Task: estimate the r2SCAN+rVV10 shifted to the HSE06 gap result for Na2DyTmSe4 (P2/m).
Answer: RI (long-wavelength limit) 2.37, optical dielectric constant 5.60, refractive index at 589 nm 2.52, Δn(λ → ∞) 0.132, Δn(589 nm) 0.179 and direct optical absorption onset E_onset at 1 μm⁻¹ 3.62 eV

Q: What does r2SCAN shifted to the HSE06 gap give for AlSiP (P3m1)?
A: The RI (long-wavelength limit) is 2.94, the optical dielectric constant is 8.65, the refractive index at 589 nm is 3.22, the Δn(λ → ∞) is 0.024, the Δn(589 nm) is 0.006 and the direct optical absorption onset E_onset at 1 μm⁻¹ is 2.69 eV.

Q: What does r2SCAN+rVV10 shifted to the HSE06 gap give for C24H28F10N2O6 (P-1)?
A: The RI (long-wavelength limit) is 1.61, the optical dielectric constant is 2.60, the refractive index at 589 nm is 1.64, the Δn(λ → ∞) is 0.216, the Δn(589 nm) is 0.242 and the Abbe coefficient is 33.

Task: estimate the r2SCAN+rVV10 shifted to the HSE06 gap result for GdRhCl6 (C2).
Answer: RI (long-wavelength limit) 1.97, optical dielectric constant 3.88, refractive index at 589 nm 2.03, Δn(λ → ∞) 0.041, Δn(589 nm) 0.048 and Abbe coefficient 20